Calculated properties

hydroxylated (101) surface of α-cristobalite SiO$_{2}$ with 4.9 single silanol groups nm⁻², etch step (*CH2)2(*O)SiF + HF(g) + H2O(g) → (*CH2)(*O)SiF2 + *CH3 + H2O(g) (HF breaking the Si-C back bond, with H2O as the proton's relay; CH2 in place of two of the site's O neighbours), 1.63 nm² slab cell; ωB97M-V//r2SCAN+rVV10 (remark: r2SCAN+rVV10 missed its lab check on barriers); activation barrier relative to the adsorbed state: 2.27 eV; E$_{TS}$ − E$_{separated}$ reactants: 1.05 eV; reverse barrier height referenced to the adsorbed products: 2.51 eV
(001)-(2×1) surface of Si, clean away from the reaction site, reaction SH* → S* + H* (decomposition of an adsorbed fragment; the group's H moves to a surface Si atom that is two bonds from its site, and its S atom bonds to a surface Si atom that is two bonds from its site) at the two atoms of one dimer (Si-SH and Si-H), in-plane supercell area 2.36 nm²; RPBE//r2SCAN+rVV10 (remark: r2SCAN+rVV10 missed its lab check on barriers; a spin crossing wasn't calculated); activation energy from the start of the reaction path: 0.70 eV